Simulation summary

1. CaCo3Rh3As4 (space group P-6m2): r2SCAN meta-GGA mean Bader basin volume V_Bader of Ca 12.2 Å^3, mean Bader basin volume V_Bader of Co 11.2 Å^3, mean Bader basin volume V_Bader of Rh 17.0 Å^3, mean Bader basin volume V_Bader of As 16.4 Å^3